Computed values

Crystal, System, Theory, "Shortest interfacial C–Rh bond, adsorbate C to surface Rh [Å]"
atomic C adsorbed on Rh(111) precovered with 3.0 I per nm², 1.01 nm² cell, rev-vdW-DF2, 1.89